{"compound": "rock-salt NpP", "measured": "ordered moment 2.3 μB (NaCl type, for Np, larger of two moments in 3+3- structure)", "method": "r²SCAN", "neptunium site moment [Bohr magnetons]": 3.52, "phosphorus site moment [Bohr magnetons]": -0.12}